DFT results

1. strontium- and tin-codoped wurtzite AlN, with 4.17% and 4.17% of cation sites occupied, respectively, fully relaxed, single Al<sub>44</sub>Sr<sub>2</sub>Sn<sub>2</sub>N<sub>48</sub> SQS, single domain: r2SCAN+rVV10 (remark: not checked against measurements) piezoelectric tensor component e<sub>33</sub> 1.55 C/m2, piezoelectric tensor component e<sub>31</sub> -0.56 C/m2, piezoelectric tensor component e<sub>15</sub> -0.37 C/m2, thin-film piezoelectric stress constant e31,f (clamped) -1.04 C/m2
2. wurtzite GaN doped with 25% Sc on the cation sites, (0001) film, +1% biaxial strain, one Ga<sub>36</sub>Sc<sub>12</sub>N<sub>48</sub> SQS, single-domain: DFT (r2SCAN) (remark: not checked against measurements) piezoelectric tensor component e<sub>33</sub> 1.71 C/m2, piezoelectric tensor component e<sub>31</sub> -0.43 C/m2, piezoelectric tensor component e<sub>15</sub> -0.19 C/m2, thin-film piezoelectric stress constant e31,f (clamped) -1.20 C/m2
3. beryllium- and titanium-codoped wurtzite GaN, with 12.5% and 12.5% of cation sites occupied, respectively, fully relaxed, single Ga<sub>36</sub>Be<sub>6</sub>Ti<sub>6</sub>N<sub>48</sub> SQS, single domain: DFT (r2SCAN) (remark: not checked against measurements) piezoelectric tensor component e<sub>33</sub> 0.95 C/m2, piezoelectric tensor component e<sub>31</sub> -0.34 C/m2, piezoelectric tensor component e<sub>15</sub> -0.16 C/m2, thin-film piezoelectric stress constant e31,f (clamped) -0.65 C/m2
4. polar o-ZrO<sub>2</sub> with 12.5% of the cations replaced by Sb and 3.12% of the O sites left vacant as compensation, zero external stress, one Zr<sub>28</sub>Sb<sub>4</sub>O<sub>62</sub> SQS supercell, one domain, index 1 for the long axis and 3 for the polar axis, pointing along P relative to fluorite: hybrid DFT (HSE06) (remark: not checked against measurements; functionals disagree widely) piezoelectric tensor component e<sub>33</sub> -3.79 C/m2
5. calcium- and silicon-codoped wurtzite AlN, with 8.33% and 8.33% of cation sites occupied, respectively, (0001) film, +3% biaxial strain, one Al<sub>40</sub>Ca<sub>4</sub>Si<sub>4</sub>N<sub>48</sub> SQS, single-domain: r2SCAN+rVV10 (remark: not checked against measurements) piezoelectric tensor component e<sub>33</sub> 2.11 C/m2, piezoelectric tensor component e<sub>31</sub> -0.40 C/m2, piezoelectric tensor component e<sub>15</sub> -0.15 C/m2, thin-film piezoelectric stress constant e31,f (clamped) -1.26 C/m2
6. wurtzite Zn<sub>0.67</sub>Mg<sub>0.33</sub>O doped with Al (8.33% of cation sites), charge-compensated by cation vacancies (4.17% of cation sites), fully relaxed, single Zn<sub>26</sub>Mg<sub>16</sub>Al<sub>4</sub>O<sub>48</sub> SQS, single domain: DFT-LDA (remark: not checked against measurements) piezoelectric tensor component e<sub>33</sub> 1.78 C/m2, piezoelectric tensor component e<sub>31</sub> -0.64 C/m2, piezoelectric tensor component e<sub>15</sub> -0.47 C/m2, thin-film piezoelectric stress constant e31,f (clamped) -1.84 C/m2
7. wurtzite Ga<sub>0.75</sub>Sc<sub>0.25</sub>N doped with 8.33% Y on the cation sites, fully relaxed, single Ga<sub>32</sub>Sc<sub>12</sub>Y<sub>4</sub>N<sub>48</sub> SQS, single domain: DFT (PBEsol) (remark: not checked against measurements) piezoelectric tensor component e<sub>33</sub> 1.95 C/m2, piezoelectric tensor component e<sub>31</sub> -0.56 C/m2, piezoelectric tensor component e<sub>15</sub> -0.29 C/m2, thin-film piezoelectric stress constant e31,f (clamped) -1.63 C/m2
8. calcium- and hafnium-codoped wurtzite AlN, with 8.33% and 8.33% of cation sites occupied, respectively, fully relaxed, single Al<sub>40</sub>Ca<sub>4</sub>Hf<sub>4</sub>N<sub>48</sub> SQS, single domain: DFT (r2SCAN) (remark: not checked against measurements) piezoelectric tensor component e<sub>33</sub> 1.67 C/m2, piezoelectric tensor component e<sub>31</sub> -0.62 C/m2, piezoelectric tensor component e<sub>15</sub> -0.33 C/m2, thin-film piezoelectric stress constant e31,f (clamped) -1.28 C/m2
9. wurtzite Al<sub>0.75</sub>Sc<sub>0.25</sub>N doped with 2.08% Gd on the cation sites, fully relaxed, single Al<sub>35</sub>Sc<sub>12</sub>GdN<sub>48</sub> SQS, single domain: DFT-LDA (remark: not checked against measurements) piezoelectric tensor component e<sub>33</sub> 2.45 C/m2, piezoelectric tensor component e<sub>31</sub> -0.76 C/m2, piezoelectric tensor component e<sub>15</sub> -0.32 C/m2, thin-film piezoelectric stress constant e31,f (clamped) -2.21 C/m2
10. polar o-HfO<sub>2</sub> with 6.25% of the cations replaced by Lu and 1.56% of the O sites left vacant as compensation, zero external stress, one Hf<sub>30</sub>Lu<sub>2</sub>O<sub>63</sub> SQS supercell, one domain, index 1 for the long axis and 3 for the polar axis, pointing along P relative to fluorite: DFT (PBEsol) (remark: not checked against measurements) piezoelectric tensor component e<sub>33</sub> -1.21 C/m2, piezoelectric tensor component e<sub>31</sub> -1.30 C/m2, piezoelectric tensor component e<sub>32</sub> -1.29 C/m2, piezoelectric tensor component e<sub>15</sub> -0.18 C/m2, piezoelectric tensor component e<sub>24</sub> 0.65 C/m2
11. wurtzite ZnO with Se on 2.08% of the anion sites, stress-free, Zn48O47Se cell, single domain: DFT (PBEsol) (remark: not checked against measurements; the gap is narrow, which makes responses unsure) piezoelectric tensor component e<sub>33</sub> 1.23 C/m2, piezoelectric tensor component e<sub>31</sub> -0.63 C/m2, piezoelectric tensor component e<sub>15</sub> -0.49 C/m2, thin-film piezoelectric stress constant e31,f (clamped) -1.25 C/m2
12. zinc- and zirconium-codoped wurtzite AlN, with 16.7% and 16.7% of cation sites occupied, respectively, fully relaxed, single Al<sub>32</sub>Zn<sub>8</sub>Zr<sub>8</sub>N<sub>48</sub> SQS, single domain: DFT (PBEsol) (remark: not checked against measurements) piezoelectric tensor component e<sub>33</sub> 2.22 C/m2, piezoelectric tensor component e<sub>31</sub> -0.71 C/m2, piezoelectric tensor component e<sub>15</sub> -0.34 C/m2, thin-film piezoelectric stress constant e31,f (clamped) -1.83 C/m2
13. polar orthorhombic (Pca21) Hf0.5Zr0.5O2 with Ba on 3.12% of the cation sites and compensating vacancies on 1.56% of the O sites, (001) film at +2% biaxial strain, one quasi-random Zr16Hf15BaO63 cell, single domain, axis 1 the long one and 3 along the polarization as counted from fluorite: DFT (r2SCAN) (remark: not checked against measurements) piezoelectric tensor component e<sub>33</sub> -2.23 C/m2, piezoelectric tensor component e<sub>31</sub> -3.91 C/m2, piezoelectric tensor component e<sub>32</sub> -2.43 C/m2, piezoelectric tensor component e<sub>15</sub> -0.74 C/m2, piezoelectric tensor component e<sub>24</sub> 0.29 C/m2
14. polar orthorhombic (Pca21) Hf0.5Zr0.5O2 with Ti on 6.25% of the cation sites, (001) film at +2% biaxial strain, one quasi-random Hf15Zr15Ti2O64 cell, single domain, axis 1 the long one and 3 along the polarization as counted from fluorite: r2SCAN+rVV10 (remark: not checked against measurements) piezoelectric tensor component e<sub>33</sub> -2.26 C/m2, piezoelectric tensor component e<sub>31</sub> -3.60 C/m2, piezoelectric tensor component e<sub>32</sub> -2.20 C/m2, piezoelectric tensor component e<sub>15</sub> -0.71 C/m2, piezoelectric tensor component e<sub>24</sub> 0.53 C/m2
15. wurtzite Zn<sub>0.67</sub>Mg<sub>0.33</sub>O doped with Ga (12.5% of cation sites), charge-compensated by cation vacancies (6.25% of cation sites), fully relaxed, single Zn<sub>23</sub>Mg<sub>16</sub>Ga<sub>6</sub>O<sub>48</sub> SQS, single domain: DFT (r2SCAN) (remark: not checked against measurements) piezoelectric tensor component e<sub>33</sub> 1.66 C/m2, piezoelectric tensor component e<sub>31</sub> -0.63 C/m2, piezoelectric tensor component e<sub>15</sub> -0.40 C/m2, thin-film piezoelectric stress constant e31,f (clamped) -1.70 C/m2
16. Sc-doped wurtzite GaN with Sc on 16.7% of cation sites, filling adjacent (0001) planes one after another, monodomain state, Ga<sub>40</sub>Sc<sub>8</sub>N<sub>48</sub> cell at its equilibrium lattice parameters: hybrid DFT (HSE06) (remark: not checked against measurements) piezoelectric tensor component e<sub>33</sub> 0.84 C/m2, piezoelectric tensor component e<sub>31</sub> -0.38 C/m2, piezoelectric tensor component e<sub>15</sub> -0.33 C/m2, thin-film piezoelectric stress constant e31,f (clamped) -0.64 C/m2